First-principles data

Formula	Method	Remark	Barrier height Φ_Bn [eV]	Barrier height Φ_Bp [eV]
orthorhombic ZrSi2 (010) contact to cubic SrTe (100)	r2SCAN+rVV10 with HSE06 band edges	this method failed a lab check: a barrier's change between two metals on one substrate	0.37	1.83
CaAu5 on an AlGaN2 (0001) substrate	r2SCAN with HSE06 band edges	this method failed its lab check	0.87	3.32
WSi2 on AlGaAs2(110)	r2SCAN with HSE06 band edges	this method failed a lab check: a barrier's change between two contacts on one III–V crystal; this method failed a lab check: a barrier's change between two nitrides or other such compounds on Si or Ge	0.87	0.87
P-6m2 NbN(10-10) on Pn-3m SiC2N4(100)	r2SCAN+rVV10 with HSE06 band edges	this method failed a lab check: a barrier's change between two metals on one substrate	3.80	1.76